When atomic S on the Ni-terminated δ-Ni2Si(100) surface (axes b < a < c, 1.9 S atoms/nm², most stable site) is calculated with rev-vdW-DF2, the maximum atomic displacement d_max in the host is 0.25 Å and the host-lattice strain energy is 0.21 eV.
When the transition state for diffusion of F into the Mo(100) surface (1.3 F atoms/nm², between its most stable site on the surface and that up to 2.15 Å deep) is calculated with rev-vdW-DF2, the maximum atomic displacement d_max in the host is 0.69 Å and the host-lattice strain energy is 2.31 eV.
When F incorporated interstitially just under the mixed Al–Ru termination of RuAl(110) (F adlayer at 5.3 at./nm² (4 at./cell), most weakly held atom buried at its energetically preferred site no more than 2.15 Å down, rest of the layer still on the surface) is calculated with rev-vdW-DF2, the maximal host-lattice displacement u_max produced jointly by all F atoms in the cell is 0.55 Å and the elastic energy stored in the cell's host lattice by all its fluorine atoms is 2.93 eV.
When atomic F on the Ru/Si-terminated CsCl-type RuSi(110) surface (1.4 F atoms per nm², energetically preferred site) is calculated with rev-vdW-DF2, the maximum atomic displacement d_max in the host is 0.58 Å and the host-lattice strain energy is 0.35 eV.
We ran rev-vdW-DF2 on O incorporated interstitially just under the mixed Al–Co termination of CoAl(110) (O adlayer at 4.4 at./nm² (3 at./cell), most weakly held atom buried at its energetically preferred site no more than 2.15 Å down, rest of the layer still on the surface) and found that its maximal host-lattice displacement u_max produced jointly by all O atoms in the cell is 0.76 Å and its elastic energy stored in the cell's host lattice by all its oxygen atoms is 1.46 eV.
When subsurface interstitial O under the Si-terminated ZrSi2(021) surface (axes c < a < b, the most weakly bound atom of an adsorbed layer of 4.9 O atoms/nm² (3 per cell), with the others left on the surface, most stable site 2.58 to 5.16 Å deep) is calculated with rev-vdW-DF2, the maximal host-lattice displacement u_max produced jointly by all O atoms in the cell is 0.71 Å and the elastic energy stored in the cell's host lattice by all its oxygen atoms is 1.90 eV.
We ran rev-vdW-DF2 on the Cl adatom on the Si-terminated Mo3Si(110) surface (1.5 Cl atoms per nm², energetically preferred site) and found that its maximum atomic displacement d_max in the host is 0.09 Å and its host-lattice strain energy is 0.09 eV.
When subsurface F_i in Rh(111) (fluorine overlayer of 5.3 atoms/nm² (3 per cell), most loosely bound atom at its most stable interstitial site 2.15–4.3 Å deep, others left adsorbed) is calculated with rev-vdW-DF2 (remark: a host atom moved far off its site; metastable, as a structure with a displaced host atom lies lower), the maximal host-lattice displacement u_max produced jointly by all F atoms in the cell is 1.50 Å and the elastic energy stored in the cell's host lattice by all its fluorine atoms is 3.65 eV.
We ran rev-vdW-DF2 on atomic O on the Si-terminated C49-TiSi2(021) surface (axes a < c < b, 1.2 O atoms/nm², most stable site) (remark: the real surface would probably be partly covered by its own adatoms) and found that its maximum atomic displacement d_max in the host is 0.33 Å and its host-lattice strain energy is 0.40 eV.
We ran rev-vdW-DF2 on subsurface O_i in ScSi(010) (Sc termination) (axes c < a < b, the most weakly bound atom of an adsorbed layer of 5.2 O atoms/nm² (3 per cell), with the others left on the surface, most stable site up to 2.15 Å deep) and found that its maximal host-lattice displacement u_max produced jointly by all O atoms in the cell is 0.37 Å and its elastic energy stored in the cell's host lattice by all its oxygen atoms is 1.13 eV.
When subsurface N_i in Cu(110) (areal nitrogen concentration 1.8 nm⁻², lowest-energy configuration with the atom in the first 2.15 Å below the surface) is calculated with rev-vdW-DF2 (remark: a host atom moved far off its site), the maximum atomic displacement d_max in the host is 1.23 Å and the host-lattice strain energy is 0.78 eV.
We ran rev-vdW-DF2 on the transition state for N diffusion into Ti(0001) (between the most favorable site in the first 2.15 Å below the surface and the most favorable one 2.15–4.3 Å down, 1.9 N atoms/nm²) (remark: magnetic, but relaxed without spin) and found that its maximum atomic displacement d_max in the host is 0.55 Å and its host-lattice strain energy is 1.24 eV.